Computed values

Calculations on YGe2SbTe5 [No. 156] ((0001) biaxial strain, ε∥ = +1.5%, ε⊥ = 0) with rev-vdW-DF2 yield a computed bandgap energy of 0.49 eV.
Calculations on lithiophilite (LiMnPO4) (+1.2% equibiaxial strain in (001)) with DFT-PBE yield a computed bandgap energy of 2.19 eV.
Calculations on AlCl3 [No. 12] with GW (G0W0 from PBEsol) yield a computed bandgap energy of 7.83 eV.
Calculations on Mn6PbGaC2 [P4/mmm] with WC yield a computed bandgap energy of 0.00 eV.